DFT results

[DFT (r2SCAN)] W2RuCu (I4/mmm): calculated energy band gap = 0.00 eV
[PBE+D3] MgHg2Te3 (I-4m2) (remark: doubtful: the gap is so narrow that the bands may be inverted): electron effective mass m* = 0.03 mₑ